Crystal  Space group  Case  Method  Remark  Result
amorphous Ga2O3  -  O atom (bonded to 3 Ga; 3.15 Å from the defect) at an O vacancy holding two H (charge +2; as one H on metal and a hydroxyl; the missing O was bonded to 3 Ga; nearest metals Ga at 1.8 Å, Ga at 1.9 Å, Ga at 2.3 Å, Ga at 3.0 Å and Ga at 3.7 Å)  LAK on r2SCAN geometries  such values missed their lab check; a learned potential made the glass  ¹⁷O NMR quadrupolar coupling parameter C_Q 4.26 MHz
wurtzite ZnO  -  sulfur atom occupying an oxygen lattice site, charge +1, spin 1/2, about C1 symmetry, nucleus: Zn with 3 O at 1.95 to 1.96 Å and 1 S at 2.27 Å, 2.27 Å from the atom with the most spin  PBEsol on HSE06 geometries  this charge is never the stable one; not fully relaxed; probably depends on the cell's size; sensitive to the k-mesh  C_Q(⁶⁷Zn) 12.1 MHz; atomic spin population (Voronoi partitioning) 0.006 electrons
beta-Si3N4  -  complex formed by a carbon atom occupying a silicon lattice site and a germanium atom occupying a silicon lattice site, in its lowest form at each charge  DD-r2SCAN  not checked against measurements  Ω_rel for q = -2 with E_F at the valence-band maximum 2.4 Å^3; V_rel (q = -2, E_F = CBM) -2.1 Å^3; change in formation energy per unit tensile biaxial strain in the (001) plane for charge state -2 with the Fermi level at the valence band maximum 29 meV/%; strain derivative of the defect formation energy for uniaxial stress along [100] (tensile strain positive), charge state -2, E_F at the VBM, minimum over defect orientations -10 meV/%; max ∂E_form/∂ε for [100] uniaxial stress, tension positive, maximum taken over orientations, charge state q = -2, ε_F = VBM 41 meV/%
an extra Na atom in amorphous GeSe  -  charge +1, Fermi level at mid-gap, mean over cells' lowest sites  DD-PBE0 on r2SCAN geometries  not checked against measurements; a learned potential made the glass  dissolution energy with respect to a free Na atom -2.64 eV
alpha-Al2O3  -  silicon atom occupying an aluminum lattice site, net spin 1 μB at charge 0 and 0 μB at charge -1, in a metastable form at charge 0  r2SCAN + one-dimensional multiphonon theory with HSE06 coupling  it has rearranged away from the named sites; one charge is never the lowest (negative U); near or past the s-wave limit, so it only shows fast capture; such values missed their lab check badly, and real capture can be far faster  direct NMP electron capture cross section, 300 K, charge state 0 1.2e-13 cm²
Ti-alloyed polar Pca2₁ HfO2 with Ti on 6.25% of cation sites  -  (001) film at 0% biaxial strain, one quasi-random Hf30Ti2O64 cell, uniform polarization reversal with the polar and spacer layers swapping roles  r2SCAN+rVV10  -  volume per cation at the transition state 33.26 Å^3; theoretical band gap (at the transition state) 3.49 eV
amorphous mixed oxide of indium, gallium and zinc in the atomic proportions 1:3:2  -  H atom (of a hydroxyl; nearest O at 0.975 and 2.15 Å; its O has Ga at 1.87 Å (which has 4 O), In at 2.20 Å (5 O)) at interstitial H (charge +1; as a hydroxyl; nearest metals Ga at 2.4 Å, In at 2.6 Å, Ga at 2.7 Å, Zn at 2.9 Å and Ga at 3.2 Å)  r2SCAN  such values missed their lab check, which had only other elements; a learned potential made the glass  NQCC C_Q for ²H 0.265 MHz; quadrupolar asymmetry parameter η_Q 0.06
amorphous mixed oxide of indium, gallium and zinc in the atomic proportions 2:3:1  -  O atom (bonded to 2 In and 2 Ga at 1.89 to 2.42 Å), defect-free, quenched sample 5  r2SCAN  such values missed their lab check; a learned potential made the glass  ¹⁷O NMR quadrupolar coupling parameter C_Q -3.65 MHz; quadrupolar asymmetry parameter η_Q 0.75
bimolecular gas-phase insertion step SiHCl + SiCl(CH3)3 → CH3SiHClSiCl(CH3)CH3  -  -  transition-state theory with Eckart tunneling on ωB97M-V//ωB97X-D3(BJ)  this method missed its lab check on rates; may be far slower at low pressure  high-pressure-limit log₁₀(reaction efficiency per collision) at 100 °C -15.6; high-pressure-limit log₁₀(reaction efficiency per collision) at 200 °C -13.5; high-pressure-limit log₁₀(reaction efficiency per collision) at 300 °C -12.2; high-pressure-limit log₁₀(reaction efficiency per collision) at 400 °C -11.2
gas-phase reaction Ru(dmpd)2 + Si(OH)(NH2)3 → Ru(OSi(NH2)3)(dmpd) + Hdmpd  -  second reactant: a molecular model of a silanol on nitride; surface modeled: silicon nitride; Hdmpd: 2,4-dimethyl-1,3-pentadiene, dmpd: 2,4-dimethylpentadienyl  PW6B95-D3(BJ)//ωB97X-D3(BJ)  not checked against measurements; the new group bends back onto the metal, which a surface may not allow  Δ_rH(298 K) 82.7 kJ mol⁻¹
freestanding (111)-oriented ZrO2 thin film 5 cation layers thick, cut from the ferroelectric orthorhombic Pca2_1 phase  -  polar axis c, with 2 × (O replaced by NH) on each face per 46 Å² cell  r2SCAN+rVV10  not checked against measurements; includes the effect of the field from its faces' net charge  excess stress per surface transverse to the 7.17 Å cell edge (positive values tensile) 3.18 N/m; magnitude of the excess shear stress per face along the 7.17 Å cell edge 0.08 N/m
ZnCl2 adsorbed on the Ru(0001) surface precovered with 15.7 × 10^14 Zn atoms/cm²  -  1.02 nm² cell  rev-vdW-DF2  this method missed its lab check on clean surfaces; an adsorbed state may be short-lived  ΔE_ads relative to the clean surface (positive = weaker adsorption) 1.02 eV
Ge3≡Ge• dangling bond near the SiO2/Ge(001) interface  -  0.7 Å into the Ge from interface 1, total charge 0, reaction: Ge• + HF → Ge-F + H  LC-ωPBE  one path at one site in one model; an end point may not be fully relaxed; not checked against measurements  reaction energy at infinite separation of reactants and products 1.14 eV
bare WC(0001), ending in W  -  ordered monolayer of the thiol C12H26S (R-SH → RS* + ½ H2, R = dodecyl), 3.9 molecules per nm², 2 per cell  rev-vdW-DF2  this kind of calculation missed its lab check; such changes were mostly too negative  ΔΦ -2.16 eV
AlH(CH3) adsorbate on the Al-terminated (100) surface of RuAl precovered with 3.1 C₅H₅ per nm²  -  1.61 nm² cell  optB88-vdW//rev-vdW-DF2  the same calculation in rev-vdW-DF2 missed its lab check on clean surfaces; the clean surface's cell may differ in width  ΔE_ads relative to the clean surface (positive = weaker adsorption) 0.04 eV
tetragonal TaAs  I4_1md  freestanding nanowire (growth direction [100], diameter 1.86 nm), 54 atoms per repeat, as Ta27As27, 300 K, current along the wire  PBEsol on rescaled r2SCAN geometries  not checked against measurements; partly reconstructed from the ideal cut  G_ball 7.02 G₀; ballistic conductance per unit area 0.202 ×10¹⁵ S/m²; ballistic conductance per unit area normalised by its bulk value 4.99; conductivity ratio σ/σ_bulk assuming equal, constant relaxation times 1.79; ratio of majority-spin to total ballistic conductance 45 %
monoclinic InGaZnO4  P2/m  complex formed by gallium on the zinc site and a native oxygen interstitial, with its cations ordered, net spin 0 μB at charge +1 and 1 μB at charge 0, in a metastable form at charge +1  r2SCAN  one charge is never the lowest (negative U); the pair isn't bound at some charges; one vibration describes it poorly; from an extrapolated curve; such barriers missed their lab check, and real ones can be far lower  ΔE_b for electron capture, q = +1 (classical, from potential energy curves along the configuration coordinate) 0.64 eV
initially bare bixbyite Y2O3(111), after adsorbing 0.5 HBr per nm²  -  1.94 nm² cell  r2SCAN+rVV10  from a provisional projection  H-O ICOHP (avg.), added H attached to 1 O -9.34 eV; mean ICOBI per H–O bond, added H with 1 O neighbors 0.81
the gas-phase ligand exchange TaH(CH3)2Cl2 + BH3 → TaH2(CH3)Cl2 + BH2CH3  -  -  CCSD(T)//ωB97X-D3(BJ)  not checked against measurements; its basis overbinds saddles with such heavy atoms, so the barrier is probably too low  H(TS) − ΣH(isolated starting reactants) at 298 K for step 2 of 2 on the singlet path -111.7 kJ mol⁻¹
H_i defect in amorphous Ga-Zn oxide, cation ratio Ga:Zn = 5:1  -  174-atom sample no. 3, Fermi level at the conduction band minimum, against ½H2  HSE06 (relaxed in HSE06)  a learned potential made the glass; not checked against measurements  ΔE_f of OH adjacent to two trapped electrons at its lowest-energy site (q = -1) 0.15 eV
the aqueous conversion of [Pb(C2H7NO)2(H2O)2]²⁺ (pentagonal pyramidal, singlet, ligand bound by 2 alcohol OH and 2 amine N, protonated at coordinated alcohol O ×2) to [Pb(C2H7NO)2]²⁺ (seesaw, singlet, ligand bound by 2 alcohol OH and 2 amine N, protonated at coordinated alcohol O ×2)  -  balanced by liquid water; ligand, in any protonation state: ethanolamine  ωB97M-V/SMD//B3LYP-D4 with 12 explicit outer waters and a learned potential's vibrations  not checked against measurements; unsure by about 10 kJ/mol  standard Gibbs energy difference (products − reactants) at 25 °C 19.0 kJ mol⁻¹
product complex of the gas-phase protonolysis RhF6 + CH3C(O)OH → Rh(CH3C(O)O)F5 + HF  -  quartet  ωB97M-V//ωB97X-D3(BJ)  not checked against measurements  enthalpy at 298 K with respect to the infinitely separated reactants -144.8 kJ mol⁻¹
amorphous Si2N2O surface with 1.7 NH2/nm², 3.4 OH/nm² and 3.4 NH/nm²  -  etch step (*NH)2(*O)Si(OH) + HF(g) → (*NH)2SiF(OH) + *OH (HF breaking the Si-O back bond), at the Si that starts bonded to O at 1.62, O at 1.66, N at 1.70 and N at 1.73 Å, whose 1.66 Å bond breaks, 1.18 nm² cell  transition-state theory on RPBE//r2SCAN+rVV10  r2SCAN+rVV10 missed its lab check on barriers; a higher saddle may lie on the way; its edge-sharing tetrahedra may be unusually reactive; one patch of a glass that a learned potential made; one site of one small amorphous model; the surface is metastable, as it has a lower form  log10 of the forward rate per vacant site (s⁻¹) from the gas at a reactant partial pressure of 1 Torr and 250 °C -10.8; log10 of the forward rate per vacant site (s⁻¹) from the gas at a reactant partial pressure of 1 Torr and 600 °C -5.4; log₁₀[k(25 °C)/s⁻¹] for reaction from the adsorbed complex -18.9; log₁₀[k(250 °C)/s⁻¹] for reaction from the adsorbed complex -5.2; log₁₀[k(600 °C)/s⁻¹] for reaction from the adsorbed complex 2.1
bare bixbyite In2O3(111)  -  recoil ejection of O from the surface, kick along the outward normal to the O atom, which has 4 O-In bonds to the surface and lies 1.36 Å below the highest atom, 1.78 nm² cell at 0 K  r2SCAN  not checked against measurements  energy cost of removing a neutral oxygen atom with all atomic positions fixed 6.46 eV